First-principles data

Compound & Space group & System & Method & Remark & Result & experimental value \\
\hline
NiCu (110) & Pm-3m, #221 & slab thickness = 11.8 Å & EAM (force field) & - & γ$_{surf}$ 2.39 J/m² & - \\
Co$_{6}$Pd (100) & C2/m, #12 & slab thickness = 4.2 Å & GGA-PBE & - & net magnetic moment μ 1.64 Bohr magnetons per atom & - \\
NiAgCu2 & P21/m & - & DFT-LDA & - & electronic DOS in a window of about ±0.4 eV centered on the Fermi energy 0.576 states/eV per atom & - \\
Ta5NbC3N3 & Amm2 & - & GGA-PBEsol & - & electronic DOS in a window of about ±0.4 eV centered on the Fermi energy 0.342 states/eV per atom & - \\
3C-SiC & - & - & HSE06@PBE & - & calculated energy gap 2.25 eV & band gap = 2.2 eV (3C, bulk) \\
BiSb$_{3}$TeSe$_{5}$ & - & ultrathin sheet & HSE & - & CBM depth below vacuum 4.73 eV & - \\
In$_{2}$AlPAs$_{2}$ & P3m1, #156 & neutral As monovacancy (next to 1 Al and 3 In), 24-atom supercell & GGA-PBE & doubtful: the moment doesn't fit the electron count, so bands are partly filled on this k-mesh & calculated widest band gap in the vicinity of the Fermi level 0.240 eV; calculated energy separation between the highest filled and lowest empty states 0.000 eV & - \\
Zn$_{4}$S$_{3}$O & Pm-3m, #221 & - & AM05 & doubtful & electronic DOS in a window of about ±0.4 eV centered on the Fermi energy 0.083 states/eV per atom & - \\
LaY$_{5}$O$_{9}$ & Cm, #8 & Sr dopant on an Y site (site 3 of 5), with 20% strontium & GGA-PBE & - & cell length a 14.46 Å; lattice constant b 3.583 Å; c 8.925 Å; average distance from the dopant site to its 7 nearest neighbors 2.592 Å; volumetric strain based on volume per atom 5.152 % & - \\
beta-Mn-type Mo$_{3}$Al$_{2}$C & - & B dopant on a C site, substitution level 1/4 & GGA-PBE & doubtful: it includes the strain energy of another functional's geometry & substitutional energy -0.16 eV & - \\
H2CuSO5 & P-1 & - & r²SCAN+rVV10 & - & highest spin moment of any atom 0.710 Bohr magnetons & - \\
C40 TaSi$_{2}$ (0001) & P6$_{2}$22, #180 & slab thickness = 8.7 Å & PET-MAD-S 1.6 (machine-learned potential) & - & γ$_{surf}$ 2.26 J/m² & - \\
HfPt2Se5Te & Cm & (010) surface, 3.8 Å film & PET-OMat-S (machine-learned potential) & - & γ$_{surf}$ 0.40 J/m² & - \\
Ga$_{4}$AlAs$_{5}$ (100) & I-4, #82 & slab thickness = 9.0 Å & GGA-PBEsol & - & ionisation energy 4.88 eV & - \\
WMo$_{2}$N$_{3}$ (11-20) & P-6m2, #187 & slab thickness = 5.7 Å & GGA-PBE & - & work function 4.35 eV & - \\
Li$_{3}$As & P6/mmm, #191 & neutral Li monovacancy (6-fold site), 32-atom supercell, As-rich conditions & PBE+D3(BJ) & doubtful: it includes the strain energy of another functional's geometry & formation energy E$_{f}$ 1.26 eV & - \\
ZrTiO$_{4}$ & P2$_{1}$, #4 & Nb dopant on a Ti site, substitution level 1/4 & GGA-PBE & - & cell length a 5.050 Å; lattice constant b 5.133 Å; c 5.219 Å; average distance from the dopant site to its 7 nearest neighbors 2.073 Å; volumetric strain based on volume per atom 1.192 % & - \\
Li$_{3}$LaBi$_{2}$ & - & film with its surfaces parallel to the (10-10) planes, approx. thickness 12 Å, In instead of the outermost Li & PBE+D3 & - & electronic DOS in a window of about ±0.2 eV centered on the Fermi energy 0.353 states/eV per atom & - \\
CuO & P4$_{2}$/mmc, #131 & - & PW91 & - & electronic DOS in a window of about ±0.2 eV centered on the Fermi energy 0.546 states/eV per atom; mean Fermi speed 2.999 10⁵ m/s & - \\
LiCoOSe (11-20) & R3m, #160 & slab thickness = 9.4 Å & GGA-PBEsol & doubtful: the gap is so narrow that the bands may be crossed or inverted & calculated energy gap 0.02 eV & - \\
La$_{3}$Ga (111) & Pm-3m, #221 & slab thickness = 5.7 Å & GGA-PBE & - & γ$_{surf}$ 0.69 J/m² & - \\
ScAlO$_{3}$ (11-20) & R3m, #160 & slab thickness = 11.2 Å & GGA-PBE & - & CBM depth below vacuum 2.57 eV & - \\
MgLu & - & film with its surfaces parallel to the (11-20) planes, approx. thickness 10 Å, Y instead of the outermost Lu & PW91 & - & calculated energy gap 0.00 eV & - \\
SrCuNiAs$_{2}$ (100) & I-4m2, #119 & slab thickness = 8.3 Å & DFT-LDA & - & electronic DOS in a window of about ±0.2 eV centered on the Fermi energy 0.442 states/eV per atom & - \\